Computed values

When n-type carriers in monoclinic Ba2 S6 Sc1 Ta1 (No. 14) is calculated with HSE06+SOC, the thermoelectric power (TEP) at 300 K with doping of 1e+18 per cubic centimetre is -541 μV K⁻¹, the thermoelectric power (TEP) at 300 K with doping of 1e+19 per cubic centimetre is -354 μV K⁻¹, the thermoelectric power (TEP) at 300 K with doping of 1e+20 per cubic centimetre is -189 μV K⁻¹ and the thermoelectric power (TEP) at 300 K with doping of 1e+21 per cubic centimetre is -43 μV K⁻¹.